Simulation summary

Task: estimate the DFT (LDA) result for a tantalum dopant on a tin site (Ta_Sn) (3-fold site) in Sn3O4 [P2_1/c, monoclinic] (1 of 12 replaced) (remark: doubtful: differences from other cells or methods may come from unequal k-meshes, smearings or other settings).
Answer: max. atomic spin moment ms 0.401 μ_B

Q: What does SG4 give for a (110) slab of MoPtPd (thickness: approx. 11 Å, indexing: ordered cell, substitution: Ni for outermost Pd)?
A: The density of electronic states g(E) within roughly 0.2 eV on either side of the Fermi level is 0.917 states/eV per atom.

Task: estimate the DFT (r2SCAN) result for Ta7Mo [Cmmm, orthorhombic].
Answer: density of electronic states g(E) within roughly 0.4 eV on either side of the Fermi level 1.158 states/eV per atom

Q: What does DFT (PBEsol) give for a neutral Si vacancy (site 1 of 7) in Sn3Si7 [Imm2] (30-atom cell, Sn-rich)?
A: The formation enthalpy is 2.94 eV.